First-principles data

clean TiN(100) surface after addition of 5.6 H/nm², recoil ejection of TiH from the surface, outward kick normal to the surface on all of TiH including shared ligands, 4 Ti-N and 3 H-Ti bonds to the surface, Ti 2.37 Å below the highest atom, A = 0.71 nm², T = 0 K by DFT (r2SCAN) -> average Ti-N bond length to the surface before the kick 2.06 angstrom, average H-Ti bond length to the surface before the kick 2.13 angstrom, Ti-H bond length within the group before the kick 2.04 angstrom, pre-recoil total Bader charge of the fragment 1.00 e, Bader charge on the kicked Ti atom before the kick 1.68 e, avg. Bader charge (bonded N neighbors, pre-kick) -1.73 e